| Formula | System | Theory | Remark | Result |
|---|---|---|---|---|
| gas-phase reaction BMe3(OH2) → BMe3 + H2O | - | CCSD(T)//PBE0-D3(BJ) | - | bond-breaking enthalpy at 298 K 8.8 kJ mol⁻¹ |
| the gas-phase reaction Cu(nacnac)(PMe3) → Cu(nacnac) + PMe3 | nacnac: N,N'-dimethyl-2,4-pentanediiminato | ωB97M-V//PBE0-D3(BJ) | this method missed its lab check | bond-breaking enthalpy at 298 K 135.2 kJ mol⁻¹; Gibbs energy change on reaction at 298 K and 1 bar 88 kJ mol⁻¹; Gibbs energy change on reaction at 500 K and 1 bar 53 kJ mol⁻¹; Gibbs energy change on reaction at 700 K and 1 bar 19 kJ mol⁻¹ |
| the gas-phase reaction HfCl3(NEt2) → HfCl2(NEt2) + Cl | - | PBE0-D3(BJ) | not checked against measurements | bond-breaking enthalpy at 298 K 508.9 kJ mol⁻¹; reaction entropy change at 298 K, 1 bar 141 J/(mol K) |
| the gas-phase reaction Ga(OH) → Ga + OH | - | CCSD(T)//PBE0-D3(BJ) | not checked against measurements | bond-breaking enthalpy at 298 K 454.5 kJ mol⁻¹ |